1. EuIrAl4Si2 [P4/mmm]: DFT-r2SCAN mean Eu Bader volume 19.3 Å3, mean Ir Bader volume 40.4 Å3, mean Al Bader volume 7.3 Å3, mean Si Bader volume 27.9 Å3
2. strontium silver rhodium fluoride (SrAgRhF<sub>6</sub>) [P312]: DFT-r2SCAN mean Ag Bader volume 20.2 Å3, mean Sr Bader volume 18.4 Å3, mean Rh Bader volume 11.9 Å3, mean F Bader volume 15.3 Å3